First-principles data

NbMoCr₂C₂ (space group P4mm) was studied in PET-OMat-S (machine-learned potential), where its volume equals 11.4 Å³ per atom.